| formula | symmetry | theory | remark | ΔE_mix vs. Im3̄m Sb and Im3̄m Bi [meV/atom] |
|---|---|---|---|---|
| Bi₃Sb | Fm3̄m | r2SCAN+SOC | doubtful: it includes the strain energy of another functional's geometry | 1.808 |
| BiSb₃ | Fm3̄m | r2SCAN+SOC | doubtful: it includes the strain energy of another functional's geometry | 6.742 |